First-principles data

Calculations on Ba7Sr2 in P-31m with DFT (r2SCAN) yield a Ba 5d partial density of states at the Fermi level per eV per Ba atom of 1.69 and a Sr 4d partial density of states at the Fermi level per eV per Sr atom of 0.78.